First-principles data

According to r2SCAN, ordered FeGa0.2Al0.8 (P4/mmm) (remark: doubtful: it relaxed to a cell whose proportions differ from the given one's by over 8%) has a frequency of the lowest Γ-point optical mode (negative values denote imaginary frequencies) of 65.23 cm-1.